With r²SCAN, we obtain for HfTiSi2 in Cmmm (at 20 GPa) a density of states within about 0.2 eV of the Fermi level of 0.412 states/eV per atom. With DFT-LDA, we obtain for hexagonal NbSTe in P6̄m2 a density of states within about 0.2 eV of the Fermi level of 1.081 states/eV per atom. With r²SCAN, we obtain for LiPd3 in Pm-3m a density of states within about 0.2 eV of the Fermi level of 0.896 states/eV per atom and a mean Fermi velocity of 3.387 10⁵ m/s. With r²SCAN, we obtain for tetragonal TaSiAs in P4/nmm ((001) biaxial strain, ε = -0.5%) a density of states within about 0.2 eV of the Fermi level of 0.228 states/eV per atom, an energy relative to the unstrained cell of 0.932 meV/atom and a mean in-plane stress, positive in tension of -1.838 GPa. Calculations on monoclinic Nb₂WMo₂ in C2/m (+2.4% [010] uniaxial strain, lateral dimensions fixed) with GGA-PBEsol yield a density of states within about 0.2 eV of the Fermi level of 0.540 states/eV per atom, an energy relative to the unstrained cell of 9.518 meV/atom and a uniaxial stress, positive in tension of 8.334 GPa. Calculations on cubic TaNbW₂ in F4̄3m with r²SCAN yield a density of states within about 0.2 eV of the Fermi level of 0.694 states/eV per atom and a mean Fermi velocity of 6.848 10⁵ m/s. Calculations on trigonal WReSe₃Te in P3m1 with vdW-DF yield a density of states within about 0.2 eV of the Fermi level of 0.536 states/eV per atom, a spin polarisation near the Fermi level of 4.06 % and a largest spin moment on one atom of 0.146 μB. Calculations on hexagonal InAlTe₃ in P6₃/mmc with GGA-PBE (remark: doubtful) yield a density of states within about 0.2 eV of the Fermi level of 0.120 states/eV per atom. With DFT-LDA, we obtain for rhombohedral GaBAsSb in R3m (pressurized to 7.5 GPa) a density of states within about 0.2 eV of the Fermi level of 0.344 states/eV per atom and a mean Fermi velocity of 9.357 10⁵ m/s. Calculations on C15 HfW2 in Fd-3m with SCAN yield a density of states within about 0.2 eV of the Fermi level of 0.427 states/eV per atom. Calculations on tetragonal Ca₂TiTaO₆ in P4/mmm with GGA-PBE yield a density of states within about 0.2 eV of the Fermi level of 0.219 states/eV per atom. With GGA-PBE, we obtain for monoclinic Hf₃TiN₄ in C2/m a density of states within about 0.2 eV of the Fermi level of 0.380 states/eV per atom. Calculations on tetragonal La₂FeAlO₆ in P4/mmm (pressurized to 10 GPa) with GGA-PBEsol yield a density of states within about 0.2 eV of the Fermi level of 0.241 states/eV per atom and a spin polarisation near the Fermi level of -57.42 %. With GGA-PBEsol, we obtain for orthorhombic Ti₂NbN₃ in Immm a density of states within about 0.2 eV of the Fermi level of 0.406 states/eV per atom. With DFT-LDA, we obtain for Fe2PtNi in Pmmm (-0.8% biaxial strain in the (010) plane) a density of states within about 0.2 eV of the Fermi level of 0.774 states/eV per atom, a mean Fermi velocity of 3.353 10⁵ m/s, a spin polarisation near the Fermi level of -17.35 % and a largest spin moment on one atom of 2.557 μB. With DFT-LDA, we obtain for hexagonal YIn₃Si₂ in P6/mmm a density of states within about 0.2 eV of the Fermi level of 0.589 states/eV per atom. With WC, we obtain for WTaSe3Te in P3m1 (+2.4% biaxial strain in the (0001) plane) a density of states within about 0.2 eV of the Fermi level of 0.471 states/eV per atom. With DFT-LDA, we obtain for rock salt HfN a density of states within about 0.2 eV of the Fermi level of 0.298 states/eV per atom and a mean Fermi velocity of 11.11 10⁵ m/s. Calculations on monoclinic WAs₂ in C2/m with GGA-PBEsol yield a density of states within about 0.2 eV of the Fermi level of 0.412 states/eV per atom. With GGA-PBEsol, we obtain for tetragonal TaNbC₂ in P4/mmm (pressurized to 5 GPa) a density of states within about 0.2 eV of the Fermi level of 0.326 states/eV per atom and a mean Fermi velocity of 8.764 10⁵ m/s. Calculations on tetragonal TaCoNiSi₂ in I4̄m2 (at the lattice parameters of HfCoNiSi₂) with GGA-PBE yield a density of states within about 0.2 eV of the Fermi level of 0.504 states/eV per atom, a spin polarisation near the Fermi level of -13.11 % and a largest spin moment on one atom of 0.680 μB. Calculations on a 2D slab of NbS₂ with GGA-PBEsol yield a density of states within about 0.2 eV of the Fermi level of 0.878 states/eV per atom and a mean in-plane Young's modulus of the sheet of 93.79 N/m. With r²SCAN, we obtain for WMo2C3 in P-6m2 (at 6 GPa) a density of states within about 0.2 eV of the Fermi level of 0.177 states/eV per atom. Calculations on tetragonal Ti₃Ta₂Pt₄Cu in P4mm with GGA-PBE yield a density of states within about 0.2 eV of the Fermi level of 0.988 states/eV per atom. Calculations on rhombohedral Si₂GeSn in R3m (ε_[112̄0] = -0.5%, uniaxial) with GGA-PBE yield a density of states within about 0.2 eV of the Fermi level of 0.061 states/eV per atom, an energy relative to the unstrained cell of 0.215 meV/atom and a uniaxial stress, positive in tension of -0.485 GPa. Calculations on orthorhombic NbNiV₂Si₄ in Pmm2 with GGA-PBE yield a density of states within about 0.2 eV of the Fermi level of 0.477 states/eV per atom. With GGA-PBE, we obtain for Ru2ZrTiN4 in Cmmm (at 2 GPa) a density of states within about 0.2 eV of the Fermi level of 0.650 states/eV per atom, a spin polarisation near the Fermi level of -29.03 % and a largest spin moment on one atom of 0.431 μB. With GGA-PBE, we obtain for Co3Ni2Ag in P-3m1 a density of states within about 0.2 eV of the Fermi level of 1.163 states/eV per atom, a spin polarisation near the Fermi level of -71.86 % and a largest spin moment on one atom of 1.835 μB. Calculations on tetragonal HgPb₂ in I4/mcm with GGA-PBE yield a density of states within about 0.2 eV of the Fermi level of 0.484 states/eV per atom. Calculations on YMg3Si2 in P6/mmm (at 1 GPa) with DFT-LDA yield a density of states within about 0.2 eV of the Fermi level of 0.448 states/eV per atom. Calculations on Ti2TaCu3 in P3m1 with MS2 yield a density of states within about 0.2 eV of the Fermi level of 1.052 states/eV per atom. With DFT-LDA, we obtain for Ti3SnO4 in Imm2 a density of states within about 0.2 eV of the Fermi level of 0.447 states/eV per atom.